Task: estimate the PBEsol result for Cd2Hg2SSe3 in P3m1.
Answer: G_VRH 14.43 GPa, E_Hill 39.71 GPa, C11 73.65 GPa, C12 46.49 GPa, C13 38.61 GPa and C33 84.69 GPa

Q: What does PET-MAD-S 1.6 (machine-learned potential) give for Sc4AgCu2Zn in R-3m?
A: The G_VRH is 41.03 GPa, the E_Hill is 105.0 GPa, the C11 is 137.8 GPa, the C12 is 52.17 GPa, the C13 is 48.00 GPa and the C33 is 142.6 GPa.

Q: What does HSEsol give for TiPdSi in Pnma?
A: The G_VRH is 103.5 GPa, the E_Hill is 263.8 GPa, the Hill-averaged Poisson ratio is 0.274, the isotropic aggregate V_P is 6.854 km s⁻¹, the isotropic aggregate V_S is 3.823 km s⁻¹ and the Debye characteristic temperature from elastic data is 522.7 K.

Task: estimate the PET-OMat-S (machine-learned potential) result for Ti7Ni in Im-3m.
Answer: G_VRH 7.74 GPa, E_Hill 22.69 GPa, C11 113.0 GPa, C12 104.0 GPa, C44 11.17 GPa and Hill-averaged Poisson ratio 0.465

Q: What does PET-OMat-S (machine-learned potential) give for Co10CuRu in Cm?
A: The G_VRH is 86.03 GPa, the E_Hill is 220.1 GPa, the Hill-averaged Poisson ratio is 0.279, the isotropic aggregate V_P is 5.480 km s⁻¹, the isotropic aggregate V_S is 3.033 km s⁻¹ and the Debye characteristic temperature from elastic data is 450.2 K.

Task: estimate the MACE-MPA-0 (machine-learned potential) result for YZr2Co4Zn in R-3m (remark: doubtful: it relaxed to a cell whose proportions differ from the given one's by over 8%).
Answer: G_VRH 42.80 GPa, E_Hill 114.4 GPa, C11 206.7 GPa, C12 104.7 GPa, C13 101.7 GPa and C33 107.8 GPa

Q: What does BEEF-vdW give for TiMnRhGe in F-43m?
A: The G_VRH is 100.8 GPa, the E_Hill is 258.8 GPa, the C11 is 334.1 GPa, the C12 is 131.7 GPa and the C44 is 100.6 GPa.

Q: What does PET-OMat-S (machine-learned potential) give for CdBe4SSe4 in R3m?
A: The G_VRH is 37.98 GPa, the E_Hill is 95.42 GPa, the C11 is 114.2 GPa, the C12 is 34.14 GPa, the C13 is 34.79 GPa and the C33 is 157.2 GPa.